First-principles data

Task: estimate the MS0 result for Si substituting for As in BaTaRuAs2 [I-4m2] (1 in 10).
Answer: density of states within about 0.4 eV of the Fermi level 0.450 states/eV per atom

Q: What does SOGGA11 give for the strontium hafnium oxide SrHfO$_{3}$ [Cmcm, no. 63]?
A: The volume is 22.0 Å³ per atom.